According to r2SCAN+rVV10, a freestanding (0001)-oriented film of wurtzite ZnO (P63mc, 6 cation layers thick) (NH2⁻/H⁺ adsorbed on the positive/negative polar surface, 3 of each per 2×2 supercell of area 36 Å²) (remark: not checked against measurements; the relaxation didn't fully converge) has a projection of the mid-slab polar displacement onto its bulk direction, normalized by the bulk magnitude of 114 %, an in-plane cation–anion polar displacement magnitude δ∥ at the film center of 0.000 Å and a surface-normal component of the polar displacement at mid-thickness (cations vs. anions, toward the positive face) of 0.713 Å.